DFT results

LiF (100), reaction Li* + F* + H(Me2amd)(g) → Li(Me2amd)* + HF(g) (Me2amd = N,N'-dimethylacetamidinate) at a top Li atom (originally bonded to 5 F), 1.18 nm² surface cell | ωB97M-V//r2SCAN+rVV10 (remark: not checked against measurements) | energy change on ligand uptake: 2.14 eV
amorphous HfO2 with 6.7 OH per 100 Å² of surface, tetrakis(dimethylamido)hafnium adsorbed on a full inhibitor layer of methanethiol (bound by MeSH + OH* → CH3S* + H2O; 3.3 per nm²), less one molecule per cell,, 1.19 nm² supercell | rev-vdW-DF2//r2SCAN+rVV10 (remark: not checked against measurements; one patch of a glass that a learned potential made) | ΔE_ads for the molecularly adsorbed state (negative = stable): -1.10 eV
Cd_i in amorphous Al2O3, charge state q = 0, lowest-energy site per supercell, averaged over supercells | HSE06 on r2SCAN geometries (remark: not checked against measurements; a learned potential made the glass) | solution energy with a gas-phase Cd atom as reference: 1.49 eV
reaction Sc(acac)* + H* → Sc* + Hacac* on Al/Sc-terminated Al3Sc(111), Hacac: acetylacetone (enol), acac: acetylacetonate | rev-vdW-DF2 (remark: the saddle is only one stage's, and another may be higher; the barrier may be too low, as DFT didn't follow the whole path; DFT didn't follow the whole path) | Sc-O bond length in the transition state (breaking bond): 4.00 Å | d(O–H) at the transition state for the incipient bond: 1.00 Å | TS imaginary mode frequency with a frozen slab (absolute value): 46 cm^-1 | total net Bader charge of the adsorbed species in the TS geometry: 0.31 e | zero-point vibrational energy correction to the forward reaction barrier: 0.08 eV
dissociative electron capture by gaseous NbCl2 to give NbCl + Cl⁻ | B2GP-PLYP-D3(BJ)//ωB97X-D3(BJ) (remark: not checked against measurements) | thermodynamic threshold (T = 0 K): 1.60 eV
isolated neutral Ne–Cu diatomic system, state: lowest found, energy reference: free atoms | scalar-relativistic MP2 (remark: not checked against measurements) | potential energy of interaction with the atoms 1 Å apart: 44.24 eV | potential energy of interaction with the atoms 1.1 Å apart: 26.88 eV | potential energy of interaction with the atoms 1.2 Å apart: 16.71 eV | potential energy of interaction with the atoms 1.3 Å apart: 10.91 eV | potential energy of interaction with the atoms 1.5 Å apart: 3.668 eV | potential energy of interaction with the atoms 1.6 Å apart: 2.442 eV
Ge(100)-(2×1), with one H on each dimer atom, reaction Ge-H* + SiH3Me → Ge-SiH2Me* + H2 (SiH3Me = methylsilane), 1.28 nm² cell | r2SCAN+rVV10 (remark: this method missed its lab check on barriers; other bonds change too) | activation energy from the adsorbed state: 1.72 eV | transition-state energy referenced to the reactants at infinite separation: 1.46 eV
ZnEt2 adsorbed on 4H-SiC(0001), with one H on each top Si atom, adsorbed without dissociation, 0.64/nm² | ωB97M-V//r2SCAN+rVV10 (remark: not checked against measurements) | adsorption energy (negative if bound): -0.47 eV
Sc3NiSi3 in C2/m, r2SCAN-relaxed structure, b < a < c | LAK + Boltzmann transport with a constant relaxation time (remark: the same calculation in r2SCAN missed its lab check on Hall coefficients for a constant mean free path) | orientation-averaged normal Hall coefficient at 295 K (low field, negative for n-type conduction): 3.91 ×10⁻¹⁰ m³/C
gas-phase reaction of WF6 with Al(N(CH3)2)3 giving W(N(CH3)2)F5 and Al(N(CH3)2)2F by ligand exchange | PBE0-D3(BJ)//ωB97X-D3(BJ) (remark: not checked against measurements) | TS enthalpy at 298 K relative to separated reactants (singlet pathway, step 1 of 2): -4.2 kJ/mol
lanthanum–silicon co-doped tetragonal Hf0.5Zr0.5O2 (P42/nmc), on 6.25% and 3.12% of cation sites respectively, with 1.56% of O sites vacant as compensation, fully relaxed Zr15Hf14La2SiO63 supercell, one special quasi-random structure | DFT (LDA) (remark: not checked against measurements) | shortest pseudocubic lattice parameter: 5.056 Å | intermediate edge length of the pseudocubic cell: 5.061 Å | longest pseudocubic axis: 5.113 Å
a-SiCN:H (39 at.% H, Si36N22C28H54), reaction Si-C + HF → Si-F + H-C of one molecule with one Si-C bond, for one 1.87 Å bond chosen for a low-energy transition state, attacked Si bonded to 4 C, leaving C bonded to 1 H and 3 Si at 85°, 104° and 123° to that bond | r2SCAN+rVV10 (remark: the glass is a bond-switching model) | ZPVE contribution to the reactant-complex energy (w.r.t. the infinitely separated molecule and glass): 0.07 eV | ΔZPE‡ relative to the separated gas molecule and glass host: -0.06 eV | zero-point vibrational energy correction to the reaction energy (isolated molecule and bare glass as reactants): 0.13 eV
amorphous oxide with a metal composition of In:Ga:Zn = 5:1:3, O atom (bonded to 2 In and 2 Zn at 1.97 to 2.18 Å), defect-free quenched configuration #2 | r2SCAN with semicore states (remark: such values missed their lab check; a learned potential made the glass) | ¹⁷O quadrupole coupling C_Q (eQV_zz/h): 2.45 MHz
a 4-atom Ru cluster on monolayer 1T-HfS2, unreacted with the surface | HSE06+D3(BJ)//r2SCAN+rVV10 (remark: the same calculation in r2SCAN+rVV10 missed its lab check; rests on an intact structure that is metastable against reacting with the surface; the flat form isn't level) | energy of the heaped or upright form less the flat-lying form: 1.97 eV
hafnium zirconate in Pc, vacant O site (Va_{O}), polar orthorhombic phase, Hf and Zr in alternate (001) planes, charge +2, on the O site with 2 Hf at 2.04 to 2.14 Å and 1 Zr at 2.17 Å, atom: O with 2 Hf at 2.09 to 2.10 Å and 1 Zr at 2.25 Å, 2.4 Å from the defect | r2SCAN ΔSCF (remark: such values missed their lab check) | O 1s core-level shift relative to the same site in the perfect crystal: 0.57 eV | O 1s core-level binding energy shift relative to the average over O sites in the perfect crystal: 0.35 eV | initial-state contribution to the O 1s core-level shift relative to the same site in the perfect crystal: 0.67 eV | final-state relaxation contribution to the O 1s BE shift from the perfect-lattice value at the same site: -0.10 eV
gas-phase dissociative electron attachment e⁻ + SnHMe3 → SnHMe2⁻ + CH3 | PBE0-D3(BJ)//ωB97X-D3(BJ) (remark: not checked against measurements) | thermodynamic threshold (T = 0 K): 1.34 eV
electron-induced heterolytic cleavage TiClI → TiI⁺ + Cl⁻ in the gas phase | PBE0-D3(BJ)//ωB97X-D3(BJ) (remark: not checked against measurements) | thermodynamic threshold (T = 0 K): 8.27 eV
MoO(CH3)F3* + H* -> MoOF3* + CH4* on Mo (110) | rev-vdW-DF2 (remark: this method puts whole depositions too far uphill) | reaction energy for separately adsorbed reactants and products: 0.10 eV
amorphous In-Ga-Zn oxide (In:Ga:Zn = 4:2:3), In atom (neighbours O at 2.12, 2.14, 2.21, 2.28 and 2.37 Å; H at 1.82 Å; nearest metal Zn at 3.06 Å; 1.82 Å from the defect) at interstitial H (charge -1; as H on metal; nearest metals In at 1.8 Å, In at 2.0 Å, Ga at 2.1 Å, In at 2.6 Å and In at 3.5 Å) | DFT-r2SCAN (remark: such values missed their lab check, which had only other elements; a learned potential made the glass; usually not the lowest form at this charge) | C_Q(¹¹⁵In): -174 MHz | quadrupole asymmetry parameter η: 0.89
bare amorphous InGaZnO4 substrate, Cl atom (bonded to Ga of the surface) of reacted SiHCl3 (split into Cl2HSi (on O and Zn) and Cl (on Ga)), adsorbed at an areal density of 0.86/nm² | HSE06 ΔSCF on r2SCAN+rVV10 geometries (remark: its lab check passed, but had no case like this; one small patch, and a learned potential made the glass; other products may be lower) | BE(Cl 2p3/2) relative to E_vac of the surface prior to adsorption (single-line experimental calibration): 204.77 eV
bilayer of WSSe (S-W-Se from the bottom) on MoSSe (Se-Mo-S from the bottom) in AbA AbA stacking, stacking written from the bottom layer up, anion sites capitalized, lattice mismatch fully accommodated by strain | optB86b-vdW (remark: not checked against measurements; sensitive to the choice of valence shells) | total energy referenced to the AbA BcB-stacked structure: 73.44 meV per unit cell | d_int (distance between the layers' facing atomic planes): 3.632 Å
amorphous In-Ga oxide (In:Ga = 1:5), In atom (bonded to 6 O and 1 H; to 6 O without the defect; 2.29 Å from the defect) at interstitial H (charge -1; as H on metal; nearest metals Ga at 1.7 Å, In at 2.3 Å, Ga at 2.5 Å, In at 2.8 Å and In at 3.1 Å) | HSE06 on r2SCAN geometries (remark: such values missed their lab check, which had only other elements; a learned potential made the glass; usually not the lowest form at this charge) | C_Q(¹¹⁵In): 194 MHz
surface step Ru(CH2CHCHCH2)* + O* → Ru* + CH2CHCHCH2O* on the Ru(10-11) surface | RPBE//rev-vdW-DF2 (remark: only an estimate, as no saddle converged) | energy barrier measured from the isolated adsorbed reactants: 2.14 eV
the gas-phase reaction MoOBr4 + NH3 → MoOBr3(NH2) + HBr | ωB97M(2)//ωB97M-V (remark: not checked against measurements; the program warned about an electronic state; the barrier from the reactants' complex may be much higher) | one-step enthalpic barrier at 298 K, measured from the isolated reactants: 50.4 kJ/mol
substitutional W on an Ga site with added H near the amorphous SiO2/amorphous InGaZnO4 interface, 2.7 Å from interface 1 on the amorphous InGaZnO4 side | HISS (remark: one site in one model; shallow levels aren't counted; the passivant doesn't stay bonded at the defect; includes a wider rearrangement of the stack; its depth differs with its charge) | most stable charge state over the full EF range of the a-InGaZnO4 bandgap: 4 e
the reaction SiHCl* → SiCl* + H* on Ni-terminated δ-Ni2Si(100) (axes b < a < c) | r2SCAN+rVV10//rev-vdW-DF2 (remark: not checked against measurements) | reaction energy for separately adsorbed reactants and products: 0.31 eV
the gas-phase reaction CrO2(NMe2)2 → CrO2H(NMe2) + MeN=CH2 | PBE0-D3(BJ) (remark: not checked against measurements) | enthalpy of activation, ΔH‡, at T = 298 K for one step: 223.0 kJ/mol | activation entropy ΔS‡ at T = 298 K and p = 1 bar for a single step: -8 J/(mol K)
first transition state in the aqueous cleavage of the Si-Si bond of Si(OH)3-SiH2OH (a cluster model of silicon) by water, 3 further explicit waters, in pure water, associative path; at this point: Si-O forms and 2 H transfers | B3LYP-D4/C-PCM | Si–Si_LG distance (LG: leaving group): 2.354 Å | imaginary frequency magnitude: 635 cm^-1 | Si···O distance for the bond being formed: 1.826 Å | angle θ between the incipient bond and the bond to the leaving group (LG): 90 °
B adatom on Co(0001) | rev-vdW-DF2 | adsorbate net charge from Bader charge analysis: -0.08 e | work function shift on adsorption at 1 adsorbate per 0.85 nm²: 0.07 eV | highest harmonic vibrational frequency of the adsorbate: 563 cm^-1
oxygen vacancy in amorphous In–Zn–O (In:Zn = 1:1) | HISS (remark: a learned potential made the glass; not checked against measurements) | site-to-site standard deviation of the minimum single-hop vacancy migration barrier, q = +2: 0.43 eV
isolated neutral Cd–Hf diatomic system, sign convention: + for a positive Hf end, state: lowest found | scalar-relativistic r2SCAN | dipole at 2.6 Å internuclear separation: 0.31 D | dipole at 2.8 Å internuclear separation: 0.23 D
the aqueous equilibrium [Ru(NO3)(H2O)5]⁺ ⇌ [Ru(NO3)(OH)(H2O)4] + H⁺, ligand, in any protonation state: nitrate | ωB97M-V/SMD//B3LYP-D4 with 12 explicit outer waters plus a DLPNO-CCSD(T) correction found without them (remark: the same calculation in ωB97M-V/SMD missed its lab check; the method's mean absolute error on like measurements is 1.9 log units) | −log Ka at 25 °C: 9.9